Simulation summary

TaWS2Se2 (R3m); rev-vdW-DF2; mass per unit volume: 8.226 g cm⁻³; mean nearest-neighbor separation: 2.490 Å; unit-cell edge length a: 3.313 Å; lattice constant c: 37.38 Å; mean W-site bond distance (CN = 6): 2.496 Å
beta-tridymite SiO2 (P63/mmc), +0.75% shear strain between [11-20] and [0001]; PBEsol+D3 (remark: doubtful); reciprocal of the direction-averaged inverse hole effective mass: 1.416 m₀
cubic CuSnBi (P4̄3m); PET-OMat-S (machine-learned potential) (remark: without LO-TO splitting); ω_max(Γ): 135 cm⁻¹
Zr3Se5Te (R3), -3% biaxial strain in the (0001) plane; r2SCAN+D3(BJ); near-Fermi-level density of states (DOS, window half-width ≈ 0.2 eV): 0.056 states/eV per atom; strain-induced change in total energy: 20.58 meV/atom; mean biaxial stress (tension positive): -4.196 GPa
hexagonal Ti₄InPbN₂ (P6̄m2), -3.6% biaxial strain in the (0001) plane; DFT-LDA; near-Fermi-level density of states (DOS, window half-width ≈ 0.2 eV): 0.568 states/eV per atom
monoclinic C₁₆H₁₀HgN₄S₄ (C2), -2.4% biaxial strain in the (001) plane; rVV10 (remark: doubtful); CBM effective mass: 0.57 m₀
cubic MoCo₂Al (Fm3̄m), spins parallel; MS0; net magnetic moment μ: 0.74 μ_B/atom
rhombohedral PbFeC₂O₆ (R3̄m); DFT (PBEsol); net magnetic moment μ: 0.40 μ_B/atom
trigonal NaLiHfF₆ (P312); OFR2; heat of formation: -3.42 eV atom⁻¹
rosiaite-type lead metaantimonate; HSE06@PBE; calculated E_g^dir: 3.479 eV
monoclinic BiSbSe₃ (P2₁/m); AM05; cell volume per atom: 30.5 Å3/atom
cubic NaSrHfNbO₆ (F4̄3m), +3% biaxial strain in the (001) plane; PBE0@PBE; calculated E_g^dir: 4.926 eV